Boltzmann equation in r2SCAN predicts that hexagonal Al2 Ga1 N3 (P63mc, No. 186) (temperature: 300) has an average lattice thermal conductivity at 300 K (r2SCAN) of 160.7 W/mK, a r2SCAN BTE phonon thermal conductivity κph in the direction of poorest heat conduction at 300 K of 96.59 W/mK, a κL,max/κL,min at 300 K (r2SCAN, BTE) of 2.00, a mean phonon Γ/ω at 300 K (r2SCAN BTE) of 0.23 % and a relative coherence contribution to the lattice thermal conductivity at 300 K (BTE, r2SCAN) of 0.05 %.
Boltzmann equation in r2SCAN predicts that MnIn2O4 (Fd-3m) (temperature: 300) (remark: without scattering by spins) has an average lattice thermal conductivity at 300 K (r2SCAN) of 18.6 W/mK, a r2SCAN BTE phonon thermal conductivity κph in the direction of poorest heat conduction at 300 K of 18.60 W/mK and a κL,max/κL,min at 300 K (r2SCAN, BTE) of 1.00.
Boltzmann equation in r2SCAN gives orthorhombic Al1 Ga1 Ru1 (Fdd2, No. 43) (temperature: 300) an average lattice thermal conductivity at 300 K (r2SCAN) of 11.2 W/mK, a r2SCAN BTE phonon thermal conductivity κph in the direction of poorest heat conduction at 300 K of 9.73 W/mK, a κL,max/κL,min at 300 K (r2SCAN, BTE) of 1.35, a mean phonon Γ/ω at 300 K (r2SCAN BTE) of 0.85 % and a relative coherence contribution to the lattice thermal conductivity at 300 K (BTE, r2SCAN) of 1.46 %.
Boltzmann equation in r2SCAN gives trigonal Ac2 O2 S1 (P-3m1, No. 164) (temperature: 300) an average lattice thermal conductivity at 300 K (r2SCAN) of 11.8 W/mK, a r2SCAN BTE phonon thermal conductivity κph in the direction of poorest heat conduction at 300 K of 8.63 W/mK, a κL,max/κL,min at 300 K (r2SCAN, BTE) of 1.56, a mean phonon Γ/ω at 300 K (r2SCAN BTE) of 1.27 % and a relative coherence contribution to the lattice thermal conductivity at 300 K (BTE, r2SCAN) of 0.73 %.
Boltzmann equation in r2SCAN predicts that orthorhombic N3 Ta1 Zn2 (Imm2, No. 44) (temperature: 300) has an average lattice thermal conductivity at 300 K (r2SCAN) of 38.2 W/mK, a r2SCAN BTE phonon thermal conductivity κph in the direction of poorest heat conduction at 300 K of 31.15 W/mK, a κL,max/κL,min at 300 K (r2SCAN, BTE) of 1.58, a mean phonon Γ/ω at 300 K (r2SCAN BTE) of 0.58 % and a relative coherence contribution to the lattice thermal conductivity at 300 K (BTE, r2SCAN) of 0.32 %.
Boltzmann equation in r2SCAN predicts that ZnGa2GeP4 (I-42m) (temperature: 300) has an average lattice thermal conductivity at 300 K (r2SCAN) of 56.2 W/mK, a r2SCAN BTE phonon thermal conductivity κph in the direction of poorest heat conduction at 300 K of 55.73 W/mK, a κL,max/κL,min at 300 K (r2SCAN, BTE) of 1.02, a mean phonon Γ/ω at 300 K (r2SCAN BTE) of 0.63 % and a relative coherence contribution to the lattice thermal conductivity at 300 K (BTE, r2SCAN) of 0.32 %.
Boltzmann equation in r2SCAN predicts that monoclinic Al6 Ni5 O14 (C2/m, No. 12) (temperature: 300) (remark: without scattering by spins) has an average lattice thermal conductivity at 300 K (r2SCAN) of 15.0 W/mK, a r2SCAN BTE phonon thermal conductivity κph in the direction of poorest heat conduction at 300 K of 9.66 W/mK and a κL,max/κL,min at 300 K (r2SCAN, BTE) of 2.26.
Boltzmann equation in r2SCAN predicts that alpha-AlF3 (R-3c) (temperature: 300) has an average lattice thermal conductivity at 300 K (r2SCAN) of 20.7 W/mK, a r2SCAN BTE phonon thermal conductivity κph in the direction of poorest heat conduction at 300 K of 18.24 W/mK, a κL,max/κL,min at 300 K (r2SCAN, BTE) of 1.40, a mean phonon Γ/ω at 300 K (r2SCAN BTE) of 1.04 % and a relative coherence contribution to the lattice thermal conductivity at 300 K (BTE, r2SCAN) of 2.56 %. When AlF3 (phase not stated) is measured, the thermal conductivity is 0.31 W/(m K) (cross-plane, 0.194-0.544 um film on sapphire).